First-principles data

rhombohedral BiMn3Te2 [R-3m, No. 166] was studied in DFT (r2SCAN), where its largest atomic moment equals 4.32 μB, its magnetisation equals 0.33 T, its size of the spin polarisation at Fermi level equals 69 % and its lead of parallel spins over the best other order equals -79 meV per magnetic atom. Within DFT (r2SCAN), rhombohedral NiPtO2 [R-3m, No. 166] is found to have a largest atomic moment of 1.11 μB, a magnetisation of 0.28 T, a size of the spin polarisation at Fermi level of 79 % and a lead of parallel spins over the best other order of 25 meV per magnetic atom.